First-principles data

## rubidium lithium phosphide RbLi2P (Pmmn, no. 59)
the Bethe-Salpeter equation for an X-ray absorption spectrum (on r2SCAN's bands) results
BSE absorption cross-section at the first P K-edge peak: 0.18 Mb

## rubidium aluminum phosphide RbAlP (C2/m, no. 12)
the Bethe-Salpeter equation for an X-ray absorption spectrum (on r2SCAN's bands) results
BSE absorption cross-section at the first P K-edge peak: 0.24 Mb

## gallium aluminum phosphide GaAl2P3 (Cc, no. 9)
the Bethe-Salpeter equation for an X-ray absorption spectrum (on r2SCAN's bands) results
remark: at one of P's 3 sites
BSE absorption cross-section at the first P K-edge peak: 0.25 Mb